Simulation summary

reaction MoH2(cyclo[C(CHCH3)CHCHCHCH])(EtCp)* → MoH2(EtCp)* + cyclo[C(CHCH3)CHCHCHCH]* on Mo(110); rev-vdW-DF2; Mo-C separation at the saddle point for the dissociating bond 2.99 Å; transition-state imaginary-mode wavenumber with immobile slab atoms, sign dropped 68 cm^-1; net Bader charge of the adsorbate at the transition state -1.71 e; ZPE correction to the forward barrier 0.01 eV
reaction Mo(cyclo[CCHCHCHCHCH])(C6H6)* → Mo(C6H6)* + cyclo[CCHCHCHCHCH]* on Mo/N-terminated β-Mo2N(001); rev-vdW-DF2 (remark: a much lower path may exist); Mo-C separation at the saddle point for the dissociating bond 2.79 Å; transition-state imaginary-mode wavenumber with immobile slab atoms, sign dropped 65 cm^-1; net Bader charge of the adsorbate at the transition state -1.62 e; ZPE correction to the forward barrier 0.01 eV